First-principles data

Calculations on the reaction O(surface) + Cl2(g) → 2 Cl(surface) + 1/2 O2(g) on rearranged, initially bare monoclinic HfO2(001) surface in which 0.9 O atoms per nm² have each been replaced by 2 Cl (lateral cell area of 1.05 nm²) with RPBE//r2SCAN+rVV10 (remark: not checked against measurements) yield a coverage-averaged reaction energy, 0 → this coverage of -1.53 eV. With rev-vdW-DF2//r2SCAN+rVV10, we obtain for the reaction 1/2 N2(g) → N(surface) on initially unpassivated copper (110) surface with nitrogen adsorbed to an areal density of 16.7 atoms/nm² (lateral cell area of 0.72 nm²) (remark: r2SCAN+rVV10 missed its lab check; a rebuilt layer, which a real surface needn't reach; the slab may be too thin) a coverage-averaged reaction energy, 0 → this coverage of 0.90 eV and a mean energy of reaction for raising the coverage from 11.2 per nm² to this value of 1.24 eV. With RPBE//r2SCAN+rVV10, we obtain for the reaction HCl(g) → HCl(surface, split or whole) on restructured a-Si3N4 with NH2 and NH groups after adsorption of 5.2 HCl molecules per nm² (lateral cell area of 1.16 nm²) (remark: not checked against measurements; a rebuilt layer, which a real surface needn't reach; its edge-sharing tetrahedra may be unusually reactive; one patch of a glass that a learned potential made) a coverage-averaged reaction energy, 0 → this coverage of -1.04 eV and a mean energy of reaction for raising the coverage from 3.4 per nm² to this value of -0.80 eV. With RPBE//r2SCAN+rVV10, we obtain for the reaction 1/2 H2(g) → H(surface) on initially unpassivated nickel (111) surface with hydrogen adsorbed to an areal density of 19.2 atoms/nm² (lateral cell area of 0.62 nm²) (remark: r2SCAN+rVV10 missed its lab check; its electronic state is in doubt) a coverage-averaged reaction energy, 0 → this coverage of -0.32 eV and a mean energy of reaction for raising the coverage from 14.4 per nm² to this value of -0.30 eV. Calculations on the reaction H2S(g) → S(surface) + H2(g) on initially unpassivated iridium (111) surface with sulfur adsorbed to an areal density of 1.3 atoms/nm² (lateral cell area of 0.76 nm²) with rev-vdW-DF2//r2SCAN+rVV10 (remark: r2SCAN+rVV10 missed its lab check) yield a coverage-averaged reaction energy, 0 → this coverage of -2.34 eV. With rev-vdW-DF2//r2SCAN+rVV10, we obtain for the reaction HCl(g) → Cl(surface) + 1/2 H2(g) on initially unpassivated platinum (111) surface with chlorine adsorbed to an areal density of 15.0 atoms/nm² (lateral cell area of 0.80 nm²) (remark: r2SCAN+rVV10 missed its lab check; a rebuilt layer, which a real surface needn't reach; r2SCAN+rVV10's magnetism here may be an artefact) a coverage-averaged reaction energy, 0 → this coverage of -0.14 eV. With rev-vdW-DF2//r2SCAN+rVV10, we obtain for the reaction O(g) → O(surface) on initially unpassivated aluminum (110) surface with oxygen adsorbed to an areal density of 4.4 atoms/nm² (lateral cell area of 0.90 nm²) (remark: r2SCAN+rVV10 missed its lab check; a rebuilt layer, which a real surface needn't reach) a coverage-averaged reaction energy, 0 → this coverage of -7.54 eV. With rev-vdW-DF2//r2SCAN+rVV10, we obtain for the reaction F(g) → F(surface) on initially bare CoSi2(111), ending in a Si-Co-Si trilayer, after adsorbing 3.6 F per nm² (lateral cell area of 1.10 nm²) (remark: not checked against measurements) a coverage-averaged reaction energy, 0 → this coverage of -5.00 eV.